crystal; symmetry; case; measured; method; result
monoclinic ScAg2InS4; P2/m; -; -; r²SCAN; "onset of strong absorption (10 per μm) 2.708 eV; reflectance at 589 nm 24.89 %; refractive index at 589 nm 2.989; extinction coefficient at 589 nm 0.075; refractive index at 193 nm 1.694; extinction coefficient at 193 nm 1.695"
alpha-tungstic oxide; P4/ncc; uniaxially strained by -0.75% along [001]; unstrained WO3 (P21/c): refractive index = 2.5 (single crystal, 298 K, mean of principal indices, modified Chaulnes method); TPSSh; "onset of strong absorption (10 per μm) 2.641 eV; refractive index at 589 nm 2.901; refractive index at 193 nm 1.437; extinction coefficient at 193 nm 1.773"
tetragonal SiGe; P-4m2; (100) plane strained biaxially by +1.5%, remaining dimensions unchanged; -; GGA-PBEsol; "onset of strong absorption (10 per μm) 1.717 eV; reflectance at 589 nm 47.84 %; refractive index at 589 nm 5.055; extinction coefficient at 589 nm 1.450; refractive index at 193 nm 0.687; extinction coefficient at 193 nm 2.505"
hexagonal CdZnSSe; P63mc; same cell size and shape as MgZnSSe; -; r²SCAN; "onset of strong absorption (10 per μm) 3.429 eV; reflectance at 589 nm 21.40 %; refractive index at 589 nm 2.708; extinction coefficient at 589 nm 0.179; refractive index at 193 nm 2.417; extinction coefficient at 193 nm 2.050"
BaVSbO6; P312; -; -; DD-RSH-CAM; "onset of strong absorption (10 per μm) 5.112 eV; reflectance at 589 nm 10.75 %; refractive index at 589 nm 1.976; extinction coefficient at 589 nm 0.000; refractive index at 193 nm 1.672; extinction coefficient at 193 nm 1.008"
monoclinic Na2ScBiSe2S2; P2/m; +0.5% isotropic strain within the (001) plane; -; LAK; "onset of strong absorption (10 per μm) 2.830 eV; reflectance at 589 nm 24.78 %; refractive index at 589 nm 2.982; extinction coefficient at 589 nm 0.000; refractive index at 193 nm 0.960; extinction coefficient at 193 nm 1.975"
trigonal Zr2PtS6; P-31m; +1% isotropic strain within the (0001) plane; -; M06-2X; "onset of strong absorption (10 per μm) 4.638 eV; reflectance at 589 nm 20.12 %; refractive index at 589 nm 2.627; extinction coefficient at 589 nm 0.000; refractive index at 193 nm 2.325; extinction coefficient at 193 nm 1.622"
rhombohedral PtN2O2; R-3m; uniaxial strain ∥ [1-100]: +2.4%, transverse dimensions constant; -; r2SCAN+D3(BJ); "onset of strong absorption (10 per μm) 2.446 eV; reflectance at 589 nm 21.84 %; refractive index at 589 nm 2.755; extinction coefficient at 589 nm 0.002; refractive index at 193 nm 1.453; extinction coefficient at 193 nm 1.077"